Calculated properties

At the PBEsol level, ordered Hf0.5Zr0.5B (P4/mmm, #123) shows a frequency of the lowest Γ-point optical mode (negative values denote imaginary frequencies) of 141.2 cm^-1.

At the PBEsol level, SrMgAl4 (P6/mmm, #191) shows a frequency of the lowest Γ-point optical mode (negative values denote imaginary frequencies) of 106.3 cm^-1.

At the PET-OMat-S (machine-learned potential) level, Ru2Ge3 (C2/c, #15) shows a frequency of the lowest Γ-point optical mode (negative values denote imaginary frequencies) of 82.79 cm^-1.

According to MACE-MPA-0 (machine-learned potential), BaNiCu2 (R3m, #160) has a frequency of the lowest Γ-point optical mode (negative values denote imaginary frequencies) of 43.44 cm^-1.

At the PET-OMat-S (machine-learned potential) level, Co4RuAl3 (P4mm) shows a frequency of the lowest Γ-point optical mode (negative values denote imaginary frequencies) of 113.3 cm^-1.

According to PBEsol, CuInTe2 (Pmn21) has a frequency of the lowest Γ-point optical mode (negative values denote imaginary frequencies) of 35.44 cm^-1.

At the PBEsol level, Mg3Hg3Se5Te (P3m1, #156) shows a frequency of the lowest Γ-point optical mode (negative values denote imaginary frequencies) of 15.21 cm^-1.

According to MACE-MPA-0 (machine-learned potential), PdAuIn2 (P-3m1, #164) has a frequency of the lowest Γ-point optical mode (negative values denote imaginary frequencies) of 75.84 cm^-1.

According to HSE06, La4SbP2Te (P2/m, #10) has a frequency of the lowest Γ-point optical mode (negative values denote imaginary frequencies) of 73.95 cm^-1.

According to PET-OMat-S (machine-learned potential), MoCrGaC (P-3m1, #164) has a frequency of the lowest Γ-point optical mode (negative values denote imaginary frequencies) of 82.60 cm^-1.

At the SevenNet-0 (machine-learned potential) level, NaClF6 (R-3m) shows a frequency of the lowest Γ-point optical mode (negative values denote imaginary frequencies) of -92.20 cm^-1.

At the r2SCAN level, USi3 (Pm-3m) (+1.5% biaxial strain in the (001) plane, other dimensions held) shows a frequency of the lowest Γ-point optical mode (negative values denote imaginary frequencies) of 161.7 cm^-1.

At the PET-OMat-S (machine-learned potential) level, NbRuCoTi (F-43m, #216) (remark: not the ground state) shows a frequency of the lowest Γ-point optical mode (negative values denote imaginary frequencies) of 159.5 cm^-1.

At the MACE-MPA-0+D3(BJ) (machine-learned potential) level, C3H7NO2Se (P212121, #19) shows a frequency of the lowest Γ-point optical mode (negative values denote imaginary frequencies) of 42.03 cm^-1.

According to PBEsol, MnNi14Sn (P4/mmm, #123) has a frequency of the lowest Γ-point optical mode (negative values denote imaginary frequencies) of 101.8 cm^-1.

According to MACE-MPA-0 (machine-learned potential), Zr2WSi2 (P4/mbm) has a frequency of the lowest Γ-point optical mode (negative values denote imaginary frequencies) of 66.08 cm^-1.